Computed values

Calculations on orthorhombic barium monosilicide (010) (Pnma, #62) (d_slab = 10.2 Å) with vdW-DF-cx yield a WF of 2.67 eV.
Calculations on the (110) surface of Sc2IrPt (P4/mmm) (4.5 Å film) with r2SCAN yield a WF of 3.68 eV.
With r2SCAN, we obtain for monoclinic Nb₂ScO₆ (001) (P2₁/c, #14) (d_slab = 5.7 Å) a WF of 4.85 eV.
Calculations on the (100) surface of TaNb6Mo2 (C2/m) (19.5 Å film) with HSE06 yield a WF of 3.74 eV.
With r2SCAN+D3(BJ)-ATM, we obtain for monoclinic Nb₂Te₃ (010) (P2₁/m, #11) (d_slab = 8.9 Å) a WF of 4.71 eV.
With r2SCAN, we obtain for tetragonal PtCo₄Ir₃ (110) (P4mm, #99) (d_slab = 5.6 Å) a WF of 5.12 eV.
Calculations on a (112̄0) surface slab of AlGa₂Ni₂ (~8 Å thick, indexed on the ordered crystal's axes, outermost Al replaced by Si) with PBEsol yield a WF of 4.89 eV.
Calculations on tetragonal NpAsS (100) (P4/nmm, #129) (d_slab = 3.8 Å) with SOGGA yield a WF of 4.28 eV.
With r2SCAN+D3(BJ)-ATM, we obtain for monoclinic Pd₂Ca₅ (001) (C2/c, #15) (d_slab = 3.8 Å) a WF of 2.65 eV.
Calculations on the (110) surface of HfZr2CN2 (I4/mmm) (9.1 Å film) with r2SCAN yield a WF of 2.37 eV.
Calculations on a freestanding sheet of trigonal GaYI (P3̄m1, #164) (1 monolayer) with rSCAN yield a WF of 4.23 eV.
Calculations on the (001) surface of Pt5PdCu6 (P2/m) (19.5 Å film) with r2SCAN yield a WF of 5.28 eV.